Calculated properties

| crystal | symmetry | method | ΔEf [eV atom⁻¹] | measured |
|---|---|---|---|---|
| monoclinic As1 Se2 | C2, No. 5 | r²SCAN | -0.10 | - |
| hexagonal Ca1 Ga2 Ni3 | P6/mmm, No. 191 | r2SCAN+rVV10 | -0.45 | - |
| Zn2SnSiN4 | Pc | r2SCAN+rVV10 | -0.58 | - |
| RbAs | P212121 | r²SCAN | -0.57 | - |
| monoclinic Ca2 P2 S6 | P21/c, No. 14 | r²SCAN | -1.25 | - |
| tongbaite (Cr3C2) | - | r²SCAN | 0.00 | formation enthalpy = -85.4 kJ/mol, or -0.177 eV/atom (298 K) |
| PrBeN | Cmcm | r²SCAN | -1.06 | - |
| cubic Ta1 Zn3 | Pm-3m, No. 221 | r²SCAN | -0.11 | - |
| tetragonal Mo4 Ta3 | I4/mmm, No. 139 | r²SCAN | -0.20 | - |
| monoclinic Ag16 Ir1 Se8 Sn7 Te16 | Pm, No. 6 | r2SCAN+rVV10 | -0.12 | - |
| orthorhombic Ba2 In1 Se5 Sm1 | Cmc21, No. 36 | r2SCAN+rVV10 | -1.94 | - |
| monoclinic As8 Mg1 O32 Sr3 Zr4 | Cm, No. 8 | r2SCANh | -2.34 | - |